Computed values

When a Re dopant on a Sn site in rutile SnO<sub>2</sub> in P4<sub>2</sub>/mnm, No. 136 (charge +2, spin 1/2, about D2h symmetry, nucleus: O with 3 Sn at 2.06 to 2.07 Å, 3.61 Å from the atom with the most spin, mean of 4 alike) is calculated with r²SCAN on HSE06 geometries (remark: in a test radical the isotropic part was over 25% off the all-electron value), the isotropic hyperfine parameter a for ¹⁷O is -0.97 MHz and the ¹⁷O anisotropic hfi parameter (A∥ − a)/2 is -0.30 MHz. We ran HSE06 on C on Si's site next to N on C's site in 3C-SiC in F-43m (in its lowest form at each charge) (remark: not checked against measurements) and found that its minimum eigenvalue of the elastic dipole tensor P(q = +1), electron chemical potential at the VBM (positive for a defect that expands the host) is -20.9 eV, its second-largest principal value of the elastic dipole tensor P$_{ij}$ at q = +1 with the Fermi level at the valence band edge (positive sign for expansion) is -20.9 eV and its maximum eigenvalue of the elastic dipole tensor P$_{ij}$ for q = +1 and E$_F$ = E$_{VBM}$ (positive = expansive) is 2.8 eV. We ran r²SCAN+rVV10 on a gain peak (mostly the O-H stretch of hydrogen-bonded OH bonded to Si; the higher in wavenumber of 2 such) in the infrared difference spectrum (after less before, reacting groups only, field normal to the surface, 20 cm-1 line width) of the step O-H* + SiMe3(NEt2) → O-SiMe2(NEt2)* + CH4 on amorphous SiO2 with 4.1 OH per nm² (1.5 nm² cell) (remark: not checked against measurements; one small patch, and a learned potential made the glass; the product may have lower forms) and found that its IR intensity gain per cell, expressed as a single line of equal peak height is 13 km/mol. We ran TASK on r²SCAN geometries on ZnO (space group P6_3mc) doped with 8.8×10²⁰ cm⁻³ of Ce replacing 2.08% of the Zn atoms (periodic array of neutral dopants, at the undoped r2SCAN lattice, site symmetry m, no spin-orbit coupling) (remark: not checked against measurements; another form is close in energy, and other methods may prefer it; the relaxation didn't fully converge; one dopant per cell can't show mixed charge states) and found that its number of conduction electrons per impurity atom is 1. When the reaction Cr(CO)$_5$(OH$_2$)(g) + e⁻ → Cr(CO)$_4$(OH$_2$)(g) + CO⁺(g) + 2e⁻ is calculated with r²SCAN-D4//ωB97X-D3(BJ) (remark: not checked against measurements), the thermochemical threshold E$_{th}$(0 K) is 15.42 eV. When the vapor-phase conversion of Al(CH$_3$)$_2$Cl and BBr$_3$ into Al(CH$_3$)BrCl and BBr$_2$CH$_3$ by exchange of ligands is calculated with ωB97X-D3(BJ), the new Al–Br bond length in the first product is 2.24 angstrom, the first-product Mayer bond order for the newly created Al–Br bond is 1.20, the first product's Hirshfeld charge on aluminum is 0.53 e, the B-C bond length in the second product (bond formed by the reaction) is 1.55 angstrom, the Mayer bond order (MBO) of the newly formed B–C bond in the second product is 1.23 and the Hirshfeld charge at the B center of the second product is 0.14 e. We ran rev-vdW-DF2//r²SCAN+rVV10 on the reaction O-H* + Ti(NMe2)4 → O-Ti(NMe2)3* + HNMe2 (first ligand exchange) on GaAs(110), outermost Ga atoms each bonded to one OH, outermost As atoms each bonded to one H (1.35 nm² cell) (remark: r2SCAN+rVV10 missed its lab check on barriers; the path ends above the lowest product, and the step's own rise may be far lower) and found that its E$_a$,overall incl. desorption (largest energy increase from any state to a later one) is 0.23 eV. We ran DD-PBE0 on HSE06 geometries on Sc on Al's site next to Zr on Al's site in wurtzite AlN in P63mc (charge -1, spin 1, about Cs symmetry, nucleus: Zr with 5 N at 2.09 to 2.71 Å, part of the defect and with the most spin) and found that its integrated spin magnetization in the atom's Voronoi volume is 0.841 electrons. When a Na interstitial (Na$_\text{i}$) in tetragonal InAlP$_2$ in P$\bar{4}$m2 (with the pure elements as reservoirs) is calculated with HSE06 (remark: a lower state may be missing; not checked against measurements), the midgap formation energy is 0.75 eV, the equilibrium charge state for a mid-gap Fermi level is 1 e and the formation energy at the VBM for charge state +1 is -0.39 eV. When a complex of In substituting for Hf and C substituting for O (In$_\text{Hf}$–C$_\text{O}$) in m-hafnium oxide (charge 0, spin 1/2, on the O site with 3 Hf at a mean 2.08 Å, about C1 symmetry, nucleus: Hf with 7 O at 2.04 to 2.26 Å, 3.02 Å from the atom with the most spin) is calculated with HSE06, the integrated spin magnetization in the atom's Voronoi volume is 0.010 electrons, the s-projected spin magnetization within the atom's PAW sphere is 0.001 electrons, the site-projected net spin of p character (PAW sphere) is 0.001 electrons and the integrated d spin density inside the atomic PAW sphere is 0.009 electrons. When Pt substituting for Al (Pt$_\text{Al}$) in α-alumina (net spin 1 μB at charge -4 and 0 μB at charge -5) is calculated with HSE06 (remark: it has rearranged away from the named sites; one charge is never the lowest (negative U); the same atoms are lower as another defect; an unsure charge correction), the (4-/5-) charge transition level above the VBM is 6.71 eV and the (4-/5-) charge transition level below the CBM is 1.41 eV. We ran r2SCAN on Ga:MgZnO$_2$ (Pmc2₁) at [Ga] = 6.6×10²⁰ cm⁻³, i.e. 3.12% of the Mg sites (ordered alloy, periodic array of neutral dopants, at the undoped r2SCAN lattice, no spin-orbit coupling) (remark: not checked against measurements) and found that its ε$_F$ − ε$_c$ for the undoped host with a jellium background at matched electron concentration is 0.754 eV. When a Zn atom (neighbours O at 1.94, 2.02, 2.18 and 2.22 Å; nearest metal Zn at 2.78 Å; 3.61 Å from the defect) at an O vacancy holding one H (charge 0; as H on metal; the missing O was bonded to 1 Ga and 3 Zn; nearest metals Zn at 1.7 Å, Zn at 2.0 Å, Ga at 2.2 Å, Zn at 2.7 Å and Zn at 3.0 Å) in amorphous Ga-Zn oxide (Ga:Zn = 1:1) is calculated with LAK on r²SCAN geometries (remark: not checked against measurements; a learned potential made the glass; it may ionize in a larger cell; the isotropic part lacks core polarization; this form is never the stable one in HSE06), the isotropic ⁶⁷Zn hyperfine coupling constant is 300 MHz, the ⁶⁷Zn hyperfine principal value (smallest in magnitude) is 290 MHz, the ⁶⁷Zn hyperfine principal value (intermediate in magnitude) is 293 MHz and the largest-magnitude principal value of the ⁶⁷Zn hyperfine tensor is 316 MHz. We ran harmonic transition-state theory on r²SCAN+rVV10//rev-vdW-DF2 on SiH$_2$I_ad → SiHI_ad + H_ad on the (010) facet of ScSi terminated by both Sc and Si (axis lengths c < a < b) (remark: the same calculation in rev-vdW-DF2 missed its lab check on barriers; a bond is so stretched that an adsorbate may be little more than its pieces; the barrier may be far too high, as the path may not begin at the reactant's lowest pose; only an estimate, as no saddle converged; a reactant or product has no intact minimum) and found that its log10(k$_1$/s⁻¹), forward step, T = 200 °C is 10.0, its log10(k$_1$/s⁻¹), forward step, T = 300 °C is 10.5 and its log10(k$_1$/s⁻¹), forward step, T = 400 °C is 10.9. When polar o-HfO$_2$ (Pca21) with 12.5% La on the cation sublattice in adjacent-site clusters and 3.12% compensating vacancies on the O sublattice (stress-free, Hf28La4O62 cell, uniform polarization reversal with oxygen crossing the cation planes, through Pbcm) is calculated with r²SCAN+rVV10 (remark: the polar phase is strongly distorted), the volume per cation site at the transition state is 34.09 Å^3 and the theoretical band gap (at the transition state) is 3.7 eV. We ran BEEF-vdW on rev-vdW-DF2 geometries on an ordered monolayer of the thiol C18H38S (R-SH → RS* + ½ H2, R = octadecyl) on unmodified nickel (111) (4.81 molecules per nm², 1 per cell) (remark: not checked against measurements; uncertain by about 0.2 μB) and found that its spin moment change Δm$_s$ of the FM slab on coating is -0.4 μB per molecule. When a free-standing 0.75 nm thick (101) film of CuAl2 in I4/mcm (12 atomic layers, both faces Al-terminated and cut 0.34 Å above the next Cu layer, with 4.3 O atoms/nm² adsorbed in an ordered layer on the top face) is calculated with RPBE on rescaled r²SCAN geometries (remark: not checked against measurements), the energy of adsorption per oxygen atom from 1/2 O$_2$, negative when bound, neglecting zero-point vibrations is -3.45 eV. We ran optB88-vdW on rev-vdW-DF2 geometries on an ordered monolayer of the carboxylic acid C12H24O2 (R-COOH → RCOO* + ½ H2, R = undecyl) on unmodified aluminum (111) (remark: this kind of calculation missed its lab check) and found that its most favourable monolayer density in terms of energy per molecule (of 3.63, 4.15 and 4.84) is 4.15 molecules/nm². We ran HSE06 on carbon on the oxygen site with added hydrogen near the interface of a-HfO$_2$ on a-InGaZn$_4$O$_7$ (6.2 Å into the amorphous InGaZn4O7 from interface 1) (remark: one site in one model; one charge is only metastable; includes a wider rearrangement of the stack; an unsure charge correction; this method missed its lab check) and found that its (+5/+4) charge transition level above the a-InGaZn$_4$O$_7$ VBM is 4.03 eV. We ran r2SCAN on an O atom (bonded to 1 In, 1 Ga and 2 Zn; 3.49 Å from the defect) at an O vacancy (charge +2; the missing O was bonded to 1 In, 2 Ga and 1 Zn; nearest metals Zn at 2.4 Å, Ga at 2.5 Å, In at 2.8 Å, Ga at 2.9 Å and Ga at 3.5 Å) in amorphous In-Ga-Zn oxide (In:Ga:Zn = 3:2:1) (remark: such values missed their lab check; a learned potential made the glass) and found that its C_Q(¹⁷O) is -1.95 MHz and its electric-field-gradient (EFG) asymmetry η is 0.83. When cyclo[C(CH$_2$O)CHCHCHCH](ads) + O(ads) → cyclo[C(CHO)CHCHCHCH](ads) + OH(ads) on Ir(100) is calculated with harmonic transition-state theory on r²SCAN+rVV10//rev-vdW-DF2 (remark: the same calculation in rev-vdW-DF2 missed its lab check on barriers), the log10 of the forward rate constant in s⁻¹ at 200 °C, per site at unit coverages is -0.2, the log10 of the forward rate constant in s⁻¹ at 300 °C, per site at unit coverages is 2.2, the log10 of the forward rate constant in s⁻¹ at 400 °C, per site at unit coverages is 3.8 and the common logarithm of the rate constant of the back reaction in s⁻¹ per site, at 300 °C and unit coverages is 0.4. We ran RPBE-D3//r²SCAN+rVV10 on RuCp2 adsorbed on β-Si3N4(0001) with 6.0 Cl and 6.0 NH per nm² (coverage 0.67 per nm², intact) (remark: not checked against measurements) and found that its adsorbate binding energy E$_b$ (more negative = stronger binding) is -0.42 eV. We ran r2SCAN on a Ga atom (with a share of the trapped electrons; neighbours O at 1.84, 1.90 and 1.96 Å; nearest metal Ga at 2.39 Å; 1.56 Å from the defect) at an O vacancy (charge 0; the missing O was bonded to 3 Ga; nearest metals Ga at 1.5 Å, Ga at 1.6 Å, Ga at 2.8 Å, Ga at 3.1 Å and Ga at 3.7 Å) in a-Ga-Zn-O (cation ratio Ga:Zn = 5:1) (remark: not checked against measurements; a learned potential made the glass; with the core hole its sign may differ) and found that its ΔE$_B$(Ga 1s, initial state) with respect to the pristine-film Ga average is 0.19 eV and its initial-state Ga 1s core-level binding energy shift relative to the same atom in the defect-free structure is -0.05 eV. We ran LAK on r²SCAN geometries on an O atom (bonded to 1 In, 1 Ga and 1 Zn; 2.12 Å from the defect) at interstitial H (charge -1; as a hydroxyl; nearest metals Ga at 2.4 Å, Ga at 2.4 Å, In at 2.8 Å, Ga at 2.9 Å and Ga at 3.0 Å) in amorphous mixed oxide of indium, gallium and zinc in the atomic proportions 1:2:1 (remark: such values missed their lab check; a learned potential made the glass; it may ionize in a larger cell; metals trap two of the electrons, and in HSE06 such forms are almost never as stable as charge +1; includes a lasting rearrangement of the glass) and found that its C_Q(¹⁷O) is -2.99 MHz.